Computed values

Crystal; Space group; System; Functional; Remark; Result; measured
hcp Cu; P63/mmc; +3% biaxial strain in the (11-20) plane; WC; -; "density of states N(E) averaged over approximately E_F ± 0.2 eV 0.324 states/eV per atom; avg. Fermi velocity v_F 9.743 10⁵ m/s"; -
tetragonal FeNi; P4/nmm; -; vdW-DF; -; "density of states N(E) averaged over approximately E_F ± 0.2 eV 0.864 states/eV per atom; avg. Fermi velocity v_F 3.131 10⁵ m/s; spin polarization P close to the Fermi level -50.08 %; largest on-site spin moment 2.581 Bohr magnetons"; Fe0.5Ni0.5 (alloy, Fm-3m): ordered moment 2.6 μB (for Fe, neutron diffraction and magnetometry)
rhombohedral InCu; R-3m; -; DFT (LDA); -; "density of states N(E) averaged over approximately E_F ± 0.2 eV 0.348 states/eV per atom; avg. Fermi velocity v_F 12.29 10⁵ m/s"; -
hexagonal SnAu2La2As; P-6m2; ε_biax = -3% in the (0001) plane, all other strains zero; DFT-PBEsol; -; density of states N(E) averaged over approximately E_F ± 0.2 eV 0.874 states/eV per atom; -
ZrTi2VSi4; Pmmm; -; DFT-PBE; -; density of states N(E) averaged over approximately E_F ± 0.2 eV 0.582 states/eV per atom; -
hexagonal CuLiSb; P63mc; -; PW91; doubtful; density of states N(E) averaged over approximately E_F ± 0.2 eV 0.461 states/eV per atom; -
hexagonal GaAuHf; P-6m2; -; revPBE; -; density of states N(E) averaged over approximately E_F ± 0.2 eV 0.498 states/eV per atom; -
A15 Ti3Ir; Pm-3n; -; LAK; -; density of states N(E) averaged over approximately E_F ± 0.2 eV 1.155 states/eV per atom; -